DFT results

formula	case	theory	remark	result
SiH2I(ads) → SiHI(ads) + H(ads) on Si-terminated Mo3Si(110)	-	harmonic transition-state theory on RPBE//rev-vdW-DF2	-	log10 of the forward rate constant in s⁻¹ at 200 °C 10.3; log10 of the forward rate constant in s⁻¹ at 300 °C 10.8; log10 of the forward rate constant in s⁻¹ at 400 °C 11.1; 300 °C reverse rate constant per site at unit coverages, log10(k/s⁻¹) 11.6
reaction chain-C6* → CCCCC* + C* on Al/Co-terminated CoAl(110)	chain-C6: a chain of bare carbon atoms	harmonic transition-state theory on r2SCAN+rVV10//rev-vdW-DF2	the same calculation in rev-vdW-DF2 missed its lab check on barriers; the slab's lower magnetic state isn't used	log10 of the forward rate constant in s⁻¹ at 200 °C -0.4; log10 of the forward rate constant in s⁻¹ at 300 °C 1.8; log10 of the forward rate constant in s⁻¹ at 400 °C 3.4; 300 °C reverse rate constant per site at unit coverages, log10(k/s⁻¹) 1.8
reaction Rh(cod)(Cp)* + O* → Rh(cyclo[CH2CH2CHCHCH2CHCHCH])(Cp)* + OH* on Rh(111) precovered with 7.6 O per nm²	1.57 nm² cell, cod: 1,5-cyclooctadiene	harmonic transition-state theory on r2SCAN+rVV10//rev-vdW-DF2	the same calculation in rev-vdW-DF2 missed its lab check on clean surfaces' barriers; the layer rearranges into a higher form than its reference, and a lower one may exist; the search may have missed a lower arrangement of the layer; the slab's lower magnetic state isn't used; may be too fast, as any rise to the separated fragments isn't counted	log10 of the forward rate coefficient in s⁻¹ per surface site at 200 °C, for unit coverages of the reactants 4.4; log10 of the forward rate coefficient in s⁻¹ per surface site at 300 °C, for unit coverages of the reactants 6.0; log10 of the forward rate coefficient in s⁻¹ per surface site at 400 °C, for unit coverages of the reactants 7.1
MoO2Cl2(ads) → MoO2Cl(ads) + Cl(ads) on tetragonal MoSi2(112) (Si termination, Cl precoverage 8.1 nm⁻²)	1.24 nm² of surface per periodic cell	harmonic transition-state theory on rev-vdW-DF2	this method missed its lab check on clean surfaces' barriers; the surface itself rearranges; the layer rearranges into a higher form than its reference, and a lower one may exist; it may split as it lands; the layer has a lower arrangement that the search missed; may include a further rebuilding of the surface; no saddle was found on the path; may be too fast, as any rise to the separated fragments isn't counted	log10 of the forward rate constant in s⁻¹ at 200 °C 8.7; log10 of the forward rate constant in s⁻¹ at 300 °C 9.6; log10 of the forward rate constant in s⁻¹ at 400 °C 10.3